Compound  Symmetry  Theory  Result
monoclinic Cu2HgSiSe3S  Cm  DFT (r2SCAN)  shear modulus G 27 GPa; Young's modulus 71 GPa
MnTi2S6  P-31m  DFT (r2SCAN)  density 3.15 g/cm^3; formation energy with respect to competing phases 20 meV atom⁻¹; cohesive energy Ec 4.61 eV atom⁻¹